Simulation summary

With r2SCAN+rVV10 with HSE06 band edges, we obtain for a N substitutional on Te in antifluorite potassium telluride a (2+/0) CTL above the VBM of 0.81 eV, a (2+/0) CTL below the CBM of 2.19 eV, a (0/−) CTL above the VBM of 2.81 eV and a (0/−) CTL below the CBM of 0.18 eV.

Calculations on a (1-10) slab of gold scandium oxide (AuSc3O6) (space group P-1) (top layer half a layer of O, then O, from the bulk band edges) with DFT-HSE06 yield a VBM depth below vacuum of 8.01 eV.

Calculations on WO2 (space group P42/mnm) with r2SCAN+U yield a W spin moment magnitude (with SOC) of 0.99 μ_B and a total spin magnetic moment with spin-orbit coupling of 1.97 μB per formula unit.

With r2SCAN with HSE06 band edges, we obtain for a F substitutional on O in pectolite (NaCa2Si3O8(OH)) (2i site, fractional coordinates 0.37, 0.71, 0.35, growth regime where this defect forms most readily) a formation energy for EF in the middle of the band gap of 1.31 eV.

With DFT-r2SCAN, we obtain for rhodium metal (10-10) (space group P63/mmc) (top layer Rh, then 2 Rh) an isotropic part of the surface stress tensor (positive for tension) of 2.6 N/m.

Calculations on a (010) slab of SrPb intermetallic (space group Cmcm) (top layer Sr, then Pb) with DFT-r2SCAN yield a surface energy of 0.36 J m⁻².

With r2SCAN with HSE06 band edges, we obtain for H at an interstitial site in Cu2CdGeTeS3 (space group Cm) (defect formation energy minimized over growth conditions) a formation energy for EF in the middle of the band gap of 1.53 eV.

Calculations on the neutral Ca vacancy in CaAl2SiO6 (space group Cc) (Ca-rich regime) with DFT-r2SCAN yield a ΔEf of 10.36 eV.

With r2SCAN+rVV10, we obtain for the (100) surface of β-HgS (space group F-43m) (ending in half a plane of Hg over S) a surface energy of 0.31 J m⁻².

Calculations on 6H-A phase of Ba3NiSb2O9 (10-11) (top layer half a layer of Ni, then Ba2O5 and, on the other side, top layer BaO, then half a layer of Ni and BaO) with r2SCAN+U yield an averaged surface energy E_surf of 0.98 J m⁻², an occupied surface-state energy relative to the VBM of 0.76 eV, an E_CBM − ESS (lowest unoccupied surface state) of 1.12 eV and an average of the principal surface stresses (mean of both faces, tension positive) of 0.2 N/m.

Calculations on the O vacancy in P2Te2O9 (space group Cc) (4a (0.07, 0.09, 0.17)) with DD-RSH-CAM yield a (2+/0) CTL above the VBM of 4.02 eV, a (2+/0) CTL below the CBM of 2.49 eV, a (0/−) CTL above the VBM of 4.81 eV, a (0/−) CTL below the CBM of 1.70 eV, a (−/2−) CTL above the VBM of 5.00 eV and a (−/2−) CTL below the CBM of 1.51 eV.

Calculations on the (110) surface of YbSn3 (space group Pm-3m) (ending in half a plane of YbSn over 2 Sn) with DFT-r2SCAN yield a work function Φ of 3.60 eV.

With r2SCAN with HSE06 band edges, we obtain for an Al substitutional on Ge in Cu2CdGeSe2S2 (space group C2) a (0/−) CTL above the VBM of 0.05 eV and a (0/−) CTL below the CBM of 1.15 eV.

With r2SCAN with HSE06 band edges, we obtain for a Mg substitutional on Ga in gallium aluminum phosphide (Ga7AlP8) (space group F-43m) (at (0.0, 0.25, 0.25), Wyckoff 24g, synthesis conditions most conducive to this defect) a formation energy for EF in the middle of the band gap of 0.43 eV.

Calculations on the Te vacancy in Ba6Te3SeS2 (space group C2/m) (2a (0, 0, 0)) with DD-RSH-CAM (remark: further charges may be stable) yield a (2+/+) CTL above the VBM of 1.82 eV and a (2+/+) CTL below the CBM of 1.05 eV.

Calculations on Ba3InCl3F6 (31-40) (space group P63/m) (top layer 2 Cl, then BaCl (out of BaClF6), 2 F (out of BaClF6), Ba, Ba, In, 2 Cl, BaClF4 (out of BaClF6), 6 F (out of BaClF6) and Ba, from the bulk band edges) with DFT-r2SCAN yield an electron affinity of 2.08 eV.

With RPA+ on HSE06's orbitals, we obtain for migration of the Br interstitial in cadmium telluride (q=+1) (remark: this method missed its lab check) a migration energy barrier for 3D percolation of 0.52 eV.

Calculations on Nb at infinite dilution in Ti2Ge3Si (space group Pmma) with DFT-r2SCAN (remark: it replaces Ti; with a chemical potential of -1.33 eV for the replaced atom) yield a solution enthalpy referenced to the pure solute element of -0.76 eV.

With DFT-HSE06, we obtain for the Se-vacancy pair (Se(As)–V(As)) in gallium(III) arsenide (remark: Se_As–v_As(-2) can rearrange into a lower defect; Se_As–v_As can rearrange into a lower defect) a metastable (−/2−) CTL above the VBM of 1.19 eV and a metastable (−/2−) CTL below the CBM of 0.16 eV.

With DFT-r2SCAN, we obtain for MgCdGe2P4 (001) (space group I-4) (top layer half a layer of P, then CdGe, from the bulk band edges) a VBM depth below vacuum of 5.66 eV.

With r2SCAN with HSE06 band edges, we obtain for a C substitutional on Ge in aluminum germanide (Al6Ge5) (space group R-3c) (12c site at fractional coordinates (0, 0, 0.14), growth optimized for forming this defect) an energy of formation for net charge 0 with the electron chemical potential at the VBM of 1.90 eV, an energy of formation for net charge -1 with the electron chemical potential at the VBM of 2.81 eV and an energy of formation for net charge -2 with the electron chemical potential at the VBM of 3.81 eV.

Calculations on a (001) slab of potassium heptafluoroprotactinate(V) (space group C2/c) (top layer half a layer of F, then half a layer of F and F) with DFT-r2SCAN yield a theoretical band gap energy at the crystal face of 4.53 eV.

Calculations on a Fe substitutional on Bi in Bi2TeS2 (space group R3m) (3a (0, 0, 0)) with r2SCAN+rVV10 with HSE06 band edges yield a (3+/2+) CTL above the VBM of 0.20 eV, a (3+/2+) CTL below the CBM of 0.96 eV, a (2+/+) CTL above the VBM of 0.23 eV, a (2+/+) CTL below the CBM of 0.93 eV, a (+/0) CTL above the VBM of 0.26 eV and a (+/0) CTL below the CBM of 0.89 eV.

With DFT-HSE06, we obtain for a Si substitutional on Ga in Ga27As26N (space group P1) (1a (0.26, 0.52, 0.93)) a (+/0) CTL above the VBM of 1.07 eV and a (+/0) CTL below the CBM of 0.00 eV.

Calculations on barium bismuth oxide (Ba6Bi3O2) (space group I4/mmm) with r2SCAN+rVV10 yield a V/N of 36.3 Å^3/atom.

With r2SCAN with HSE06 band edges, we obtain for an O-on-Bi antisite defect in yttrium bismuth oxide (Y3BiO3) (space group C2/m) a (+/0) CTL above the VBM of 0.15 eV, a (+/0) CTL below the CBM of 0.56 eV, a (0/−) CTL above the VBM of 0.41 eV and a (0/−) CTL below the CBM of 0.30 eV.

With DFT-r2SCAN, we obtain for the (001) surface of TiNbIr2 (space group P4/mmm) (ending in half a plane of Ti over Ir) a surface relaxation Δz of the outer Ti atoms (relative to the slab center, outward positive) of -0.32 Å.

Calculations on the (001) surface of SrNi2Si (space group Pmmn) (ending in Sr over Ni2Si) with DFT-r2SCAN yield a surface relaxation Δz of the outer Sr atoms (relative to the slab center, outward positive) of -0.13 Å.

With r2SCAN+rVV10 with HSE06 band edges, we obtain for H at an interstitial site in magnesium mercury sulfide (MgHg2S3) (space group Imm2) (defect formation energy minimized over growth conditions) an energy of formation for net charge +1 with the electron chemical potential at the VBM of -0.03 eV and an energy of formation for net charge 0 with the electron chemical potential at the VBM of 1.50 eV.

With DFT-HSE06, we obtain for F on N's site next to Li on Ga's site in wurtzite GaN (space group P63mc) a complex binding energy for (F(N)-Li(Ga))⁺ formed from F(N)²⁺ + Li(Ga)⁻ (isolated defects minus complex) of 2.02 eV and a complex binding energy for (F(N)-Li(Ga))⁰ formed from F(N)²⁺ + Li(Ga)²⁻ (isolated defects minus complex) of 2.88 eV.

With r2SCAN with HSE06 band edges, we obtain for a Ca-on-Sr antisite defect in strontium calcium oxide (SrCa2O3) (space group P-3m1) (defect formation energy minimized over growth conditions) an energy of formation for net charge 0 with the electron chemical potential at the VBM of -0.03 eV.

Calculations on the Ga vacancy in gallium tin sulfide (Ga4SnS7) (space group Pc) (2a position (0.5, 0.07, 0.0), optimal growth conditions for forming this defect) with r2SCAN with HSE06 band edges (remark: further charges may be stable) yield an energy of formation for net charge +3 with the electron chemical potential at the VBM of 1.37 eV, an energy of formation for net charge +2 with the electron chemical potential at the VBM of 1.68 eV, an energy of formation for net charge +1 with the electron chemical potential at the VBM of 1.97 eV, an energy of formation for net charge 0 with the electron chemical potential at the VBM of 2.87 eV, an energy of formation for net charge -1 with the electron chemical potential at the VBM of 3.42 eV and an energy of formation for net charge -2 with the electron chemical potential at the VBM of 4.75 eV.